LaRh4Sn3Sr2 [P-4m2] was studied in r²SCAN, where its mean interband ε2 from 800 to 2500 nm equals 30.
Within r2SCAN+rVV10, La3Pt2 [R-3m] is found to have a magnetisation of 0.022 T and a spin polarisation at Fermi level of 10 %.